* reaction dmbd* + O* → CH3C(CH)C(CH2)CH3* + OH* on Ru(10-15), dmbd: 2,3-dimethylbutadiene: harmonic transition-state theory on rev-vdW-DF2 (remark: this method missed its lab check on barriers) log10(k_f/s⁻¹) at 200 °C, per site at unit coverages -4.1, log10(k_f/s⁻¹) at 300 °C, per site at unit coverages -1.2, log10(k_f/s⁻¹) at 400 °C, per site at unit coverages 0.8, base-10 logarithm of the per-site reverse rate constant in s⁻¹ at 300 °C and unit coverages 2.5
* first transition state in the aqueous cleavage of the Si-Br bond of Si(SiH3)3-Br (a cluster model of silicon after a halogen's etch) by HF, 3 further explicit waters, etchant at 1 mol/L, associative path; at this point: Si-F forms and 2 H transfers: ωB97M-V/SMD//B3LYP-D4 Wiberg bond order (WBO) of the silicon–bromine bond to the leaving group 0.71, IAO charge on the central Si atom 0.19 e, IAO-derived partial atomic charge on the Br being displaced -0.42 e, forming-bond Si–F Wiberg index 0.10
* cubic cobalt disilicide (Fm-3m), cubic fluorite, shear plane (111), shear direction [-1-12], all other σ_ij = 0: r²SCAN (remark: not checked against measurements; approximate; only a few wavevectors were tested) Cauchy stress at the first lattice instability (soft-phonon type) 5.18 GPa, critical engineering shear strain γ_c for the first lattice instability 10.6 %
* gas-phase dissociative electron attachment e⁻ + CH2=CMeCOOMe → CH3C(CH2)CO + OCH3⁻, parent molecule: methyl methacrylate: ωB97M-V//ωB97X-D3(BJ) (remark: not checked against measurements) thermochemical threshold at 0 K 2.70 eV
* tetragonal (P42/nmc) ZrO2 with Si on 6.25% of the cation sites, with the dopants filling adjacent cation planes in turn, normal to the polar phase's c axis, stress-free, Zr30Si2O64 cell: r2SCAN+rVV10 cell volume normalised by the number of cation sites 33.29 Å³
* antipolar orthorhombic (Pbca) Hf0.5Zr0.5O2 doped with 6.25 cat.% Fe, charge-compensated by oxygen vacancies on 1.56% of the O sites, fully relaxed, single Hf15Zr15Fe2O63 SQS: LDA (remark: not checked against measurements) energy difference from the polar Pca2_1 phase, E − E(Pca2_1) -10.5 meV per formula unit
* bare Ru(0001) versus amorphous TiO2 with 4.1 OH per nm², initial uptake of (ethylcyclopentadienyl)(pyrrolyl)ruthenium with no inhibitor, precursor at 10 Pa: transition-state theory on r2SCAN+rVV10 (no better than guessing on published processes) (remark: this method missed its lab check on sticking probabilities; first steps on ideal surfaces, not a film's selectivity; one patch of a glass that a learned potential made; this approach missed its lab check on selectivity; uptake on Ru(0001) may be too high) log10 of the relative uptake rate on Ru(0001) versus TiO2 at 150 °C 0.0, log10 of the relative uptake rate on Ru(0001) versus TiO2 at 250 °C 0.2, log10 of the relative uptake rate on Ru(0001) versus TiO2 at 350 °C 0.8
* InGaZnO4 in the amorphous phase, Ga atom (bonded to 4 O at 1.85 to 1.86 Å), melt-quench model no. 2, without defects: r2SCAN with semicore states (remark: such values missed their lab check; a learned potential made the glass) ⁷¹Ga quadrupole coupling C_Q (eQV_zz/h) 22.5 MHz